Simulation summary

| Compound | Case | Functional | Remark | Result |
|---|---|---|---|---|
| reaction GaClBr2(g) → GaBr2(g) + Cl(g) | - | PBE0-D3(BJ)//ωB97X-D3(BJ) | not checked against measurements | bond dissociation energy at 0 K 3.98 eV |
| Si2H6* on O-precovered Mo(110), 8.0 O nm⁻² | supercell area of 1.12 nm² | rev-vdW-DF2 | this method missed its lab check on clean surfaces; the layer rearranges into a higher form than its reference, and a lower one may exist; an adsorbate has partly split; an adsorbed state may be short-lived; it may split as it lands | adsorption energy (negative if bound) -2.32 eV |
| Ge(100)-(2×1), with one OH and one H on each dimer, and every OH on the same side of the row | band of the O-H stretch of OH bonded to Ge (the lower in wavenumber of 2 such; one mode per cell) at the reacting site after the step O-H* + HfCl4 → O-HfCl3* + HCl, 1.3 nm² cell | DFT-PBEsol | not checked against measurements; the product may have lower forms | infrared intensity (per cell, field normal to the surface) 6.1 km/mol |
| gaseous YCl3(C2H4) | - | PBE0-D3(BJ) | - | dipole moment 3.81 D; HOMO energy -8.78 eV; computed HOMO-LUMO gap 6.11 eV; zero-point energy 146.6 kJ/mol; standard entropy at 298 K 437 J/(mol K); harmonic wavenumber of the strongest infrared band 371 cm-1 |